DFT results

We ran r²SCAN on r²SCAN+rVV10 geometries on a Cl atom (bonded to Si; accepting 2 H bonds from O; Cl-Si 2.25 Å) of intact adsorbed SiH2Cl2 on hydroxylated MgO(111), with 13.1 bridging OH per nm² (coverage 1.09 per nm²) (remark: at best metastable, as a reacted form is lower; a bond of the surface opens) and found that its atoms-in-molecules (AIM) charge on Cl in the ground state is -0.77 e, its QTAIM charge of Cl in the presence of the core hole, including the hole's charge is 0.00 e and its Bader electron gain ΔN of the adsorbate in response to core ionization (overestimates the transferred charge) is 0.13.

When a Cl atom (bonded to Ti of the surface) of reacted SiMe2Cl2 (split into C2H6ClSi (on Si and Ti) and Cl (on Ti)) on clean C54-TiSi2(001) (coverage 0.64 per nm²) is calculated with r²SCAN on r²SCAN+rVV10 geometries (remark: the thin slab distorts; the surface is metastable, as it has a lower form; other products may be lower), the atoms-in-molecules (AIM) charge on Cl in the ground state is -0.66 e, the QTAIM charge of Cl in the presence of the core hole, including the hole's charge is -0.02 e and the Bader electron gain ΔN of the adsorbate in response to core ionization (overestimates the transferred charge) is 0.43.

When a Cl atom (in Cl3Zr; bonded to Zr, and to Zn of the surface) of reacted ZrCl4 (split into Cl3F2Zr (with F2 from the slab, on O and Zn) and Cl (on Zn)) on fluorinated hexagonal (wurtzite) ZnO(10-10) with a surface F density of 11.9 nm⁻² (coverage 0.75 per nm²) is calculated with r²SCAN on r²SCAN+rVV10 geometries (remark: the surface is metastable, as it has a lower form; other products may be lower), the atoms-in-molecules (AIM) charge on Cl in the ground state is -0.60 e, the QTAIM charge of Cl in the presence of the core hole, including the hole's charge is 0.05 e and the Bader electron gain ΔN of the adsorbate in response to core ionization (overestimates the transferred charge) is 0.28.

We ran r²SCAN on r²SCAN+rVV10 geometries on a Cl atom (in ClF, which has no bond to the surface; bonded to F; accepting 2 H bonds from N) of reacted ClF3 (split into ClF2 (on Ti) and F (on Ti)) on TiN(111) with a full NH adlayer extending the nitrogen sublattice (coverage 1.08 per nm²) (remark: an idealized termination; other products may be lower; a charge-transfer final state, so the main line may lie higher) and found that its QTAIM charge of Cl in the presence of the core hole, including the hole's charge is 0.36 e and its Bader electron gain ΔN of the adsorbate in response to core ionization (overestimates the transferred charge) is 1.02.